Calculated properties

Ta4Nb5In in P4/mmm by DFT (r2SCAN) -> states at the Fermi level per eV per atom of its element (Ta 5d) 0.87, states at the Fermi level per eV per atom of its element (Nb 4d) 0.94, states at the Fermi level per eV per atom of its element (In 5s) 0.018, states at the Fermi level per eV per atom of its element (In 5p) 0.27
LaMg2In in F-43m by DFT (r2SCAN) (remark: metallic, and in good metals electrons carry most of the heat) -> bulk over shear modulus 2.30, longitudinal sound speed 3.86 km/s, transverse sound speed 2.02 km/s, mean sound speed 2.26 km/s, Debye temperature 227 K, minimum lattice thermal conductivity 0.50 W/(m K)
TaNb2Mo in I4/mmm by DFT (r2SCAN) -> states at Fermi level with spin-orbit coupling 1.06 per eV per atom
CsSrCrCl6 in P312 by r2SCAN+U+rVV10 -> theoretical band gap 3.10 eV
MgVNi14 in P4/mmm by DFT (r2SCAN) -> resistivity times mean free path along worst axis 15.9 ×10⁻¹⁶ Ω m², spin polarisation of current 36 %
Y2Pt2Ag in P4/mbm by DFT (r2SCAN) -> reflectance (450 nm) 46 %, reflectance (550 nm) 44 %, reflectance (633 nm) 51 %, reflectance (650 nm) 54 %
ZrMn4B2 in Cmmm by DFT (r2SCAN) -> electrons per atom (filled shells, Zr 4d) 3.0, band centre from the Fermi level (filled shells, Zr 4d) -2.99 eV, electrons per atom (filled shells, Mn 3d) 5.7, band centre from the Fermi level (filled shells, Mn 3d) -2.88 eV, electrons per atom (filled shells, B 2p) 2.8, band centre from the Fermi level (filled shells, B 2p) -3.60 eV
Ca2ScRh7P3 in I-4m2 by DFT (r2SCAN) -> volume 16.1 Å³/atom